PBEsol+DMFT run on Y3Fe2Ge7 [P2/m], neutral Fe vacancy defect (Vac_Fe), 24-atom host supercell finished: maximum long-time d-shell magnetic moment in the paramagnetic phase = 0.514 μ_B, maximum instantaneous local moment of a d shell = 1.797 μ_B
PBEsol+DMFT run on Ca3CuRhO6 [C2/c] finished: maximum long-time d-shell magnetic moment in the paramagnetic phase = 0.779 μ_B, maximum instantaneous local moment of a d shell = 1.383 μ_B
PBEsol+DMFT run on wolframite-type InVO4 [P2/c], substitutional Hf on the In site (Hf_In), 1 out of 4 finished: maximum long-time d-shell magnetic moment in the paramagnetic phase = 0.957 μ_B, maximum instantaneous local moment of a d shell = 1.606 μ_B
PBEsol+DMFT run on Ir6CoNi [C2/m] finished: maximum long-time d-shell magnetic moment in the paramagnetic phase = 0.498 μ_B, maximum instantaneous local moment of a d shell = 1.558 μ_B
PBEsol+DMFT run on Hf6CoZn2 [P-62m], substitutional Nb on the Hf site (Nb_Hf) (13-fold site), 5.56% Nb substitution finished: maximum long-time d-shell magnetic moment in the paramagnetic phase = 0.202 μ_B, maximum instantaneous local moment of a d shell = 1.812 μ_B
PBEsol+DMFT run on HfV6P4 [P-6m2] finished: maximum long-time d-shell magnetic moment in the paramagnetic phase = 0.306 μ_B, maximum instantaneous local moment of a d shell = 1.858 μ_B
PBEsol+DMFT run on FeW7B4 [Imma], middle dopant–dopant configuration finished: maximum long-time d-shell magnetic moment in the paramagnetic phase = 0.914 μ_B, maximum instantaneous local moment of a d shell = 1.992 μ_B
PBEsol+DMFT run on ZrNbMn4 [F-43m], neutral Mn-on-Zr antisite, 24-atom cell finished: maximum long-time d-shell magnetic moment in the paramagnetic phase = 3.383 μ_B, maximum instantaneous local moment of a d shell = 3.588 μ_B
PBEsol+DMFT run on NiAu2Sb6(11-20) surface [P-31m], slab thickness = 6.8 Å finished: maximum long-time d-shell magnetic moment in the paramagnetic phase = 0.043 μ_B, maximum instantaneous local moment of a d shell = 0.963 μ_B
PBEsol+DMFT run on A15 V3Au [Pm-3n] finished: maximum long-time d-shell magnetic moment in the paramagnetic phase = 0.543 μ_B, maximum instantaneous local moment of a d shell = 1.992 μ_B
PBEsol+DMFT run on Heusler GdPd2In finished: maximum long-time d-shell magnetic moment in the paramagnetic phase = 0.021 μ_B, maximum instantaneous local moment of a d shell = 0.731 μ_B
PBEsol+DMFT run on CaNbSi2O7 [C2] finished: maximum long-time d-shell magnetic moment in the paramagnetic phase = 0.933 μ_B, maximum instantaneous local moment of a d shell = 1.480 μ_B
PBEsol+DMFT run on NaTl2MnCl6 [I4/m], neutral Tl interstitial, 30-atom cell finished: maximum long-time d-shell magnetic moment in the paramagnetic phase = 4.836 μ_B, maximum instantaneous local moment of a d shell = 4.852 μ_B
PBEsol+DMFT run on Ti2Br4ICl [Pm] finished: maximum long-time d-shell magnetic moment in the paramagnetic phase = 0.570 μ_B, maximum instantaneous local moment of a d shell = 1.468 μ_B, quasi-particle mass in units of the bare band mass = 1.639
PBEsol+DMFT run on Mn2ZnGa [P4/mmm], neutral interstitial B atom (B_i), 32-atom host supercell finished: maximum long-time d-shell magnetic moment in the paramagnetic phase = 3.032 μ_B, maximum instantaneous local moment of a d shell = 3.292 μ_B
PBEsol+DMFT run on ReMoAu10 [Imm2] finished: maximum long-time d-shell magnetic moment in the paramagnetic phase = 1.533 μ_B, maximum instantaneous local moment of a d shell = 2.356 μ_B
PBEsol+DMFT run on Fe3B4 [Immm], Ga substituting for B (9-fold site), 1 in 20 finished: maximum long-time d-shell magnetic moment in the paramagnetic phase = 1.111 μ_B, maximum instantaneous local moment of a d shell = 1.958 μ_B
PBEsol+DMFT run on Nb6FeSn [Pm-3], substitutional Sb on the Sn site (Sb_Sn), 1 out of 4 finished: maximum long-time d-shell magnetic moment in the paramagnetic phase = 0.991 μ_B, maximum instantaneous local moment of a d shell = 2.150 μ_B
PBEsol+DMFT run on PtNiSb4 [P2/m], neutral Pt-on-Sb antisite defect (Pt_Sb) (next to 2 Ni, 1 Pt and 1 Sb), 24-atom host supercell finished: maximum long-time d-shell magnetic moment in the paramagnetic phase = 0.050 μ_B, maximum instantaneous local moment of a d shell = 0.986 μ_B
PBEsol+DMFT run on FeNb2O6 [C2/m] finished: maximum long-time d-shell magnetic moment in the paramagnetic phase = 3.863 μ_B, maximum instantaneous local moment of a d shell = 3.885 μ_B
PBEsol+DMFT run on CdRh2O4 [Fd-3m], neutral Rh-on-Cd antisite defect (Rh_Cd), 28-atom host supercell finished: maximum long-time d-shell magnetic moment in the paramagnetic phase = 2.642 μ_B, maximum instantaneous local moment of a d shell = 2.717 μ_B
PBEsol+DMFT run on FeRu3Co2Ni2 [Fmm2] finished: maximum long-time d-shell magnetic moment in the paramagnetic phase = 1.864 μ_B, maximum instantaneous local moment of a d shell = 2.420 μ_B
PBEsol+DMFT run on Li2MgMnF6 [R3], Pb substituting for Li (site 1 of 2), 1 in 8 finished: maximum long-time d-shell magnetic moment in the paramagnetic phase = 4.918 μ_B, maximum instantaneous local moment of a d shell = 4.926 μ_B
PBEsol+DMFT run on TaNbN2 [P3m1] finished: maximum long-time d-shell magnetic moment in the paramagnetic phase = 0.054 μ_B, maximum instantaneous local moment of a d shell = 1.573 μ_B
PBEsol+DMFT run on WTiO4 [P21] finished: maximum long-time d-shell magnetic moment in the paramagnetic phase = 0.004 μ_B, maximum instantaneous local moment of a d shell = 1.155 μ_B
PBEsol+DMFT run on CaRh2P2 [I4/mmm], As substituting for P, 25% As finished: maximum long-time d-shell magnetic moment in the paramagnetic phase = 0.080 μ_B, maximum instantaneous local moment of a d shell = 1.167 μ_B
PBEsol+DMFT run on Pr2CuO4 [I4/mmm] finished: maximum long-time d-shell magnetic moment in the paramagnetic phase = 0.183 μ_B, maximum instantaneous local moment of a d shell = 0.757 μ_B, quasi-particle mass in units of the bare band mass = 1.632
PBEsol+DMFT run on MnPd [P4/mmm] (remark: not the ground state) finished: maximum long-time d-shell magnetic moment in the paramagnetic phase = 3.935 μ_B, maximum instantaneous local moment of a d shell = 4.019 μ_B
PBEsol+DMFT run on double perovskite Ba2MoNiO6 [Fm-3m], neutral Mo-on-Ni antisite defect (Mo_Ni), 40-atom host supercell (remark: not the ground state) finished: maximum long-time d-shell magnetic moment in the paramagnetic phase = 1.867 μ_B, maximum instantaneous local moment of a d shell = 2.231 μ_B
PBEsol+DMFT run on MnAgIn2Se3S [Cm] finished: maximum long-time d-shell magnetic moment in the paramagnetic phase = 4.160 μ_B, maximum instantaneous local moment of a d shell = 4.225 μ_B
PBEsol+DMFT run on MnCo3Ga4 [P4/mmm], substitutional Pd on the Co site (Pd_Co) (8-fold site), 1 out of 12 finished: maximum long-time d-shell magnetic moment in the paramagnetic phase = 2.396 μ_B, maximum instantaneous local moment of a d shell = 2.870 μ_B
PBEsol+DMFT run on VSi2 [P3212] finished: maximum long-time d-shell magnetic moment in the paramagnetic phase = 0.224 μ_B, maximum instantaneous local moment of a d shell = 1.833 μ_B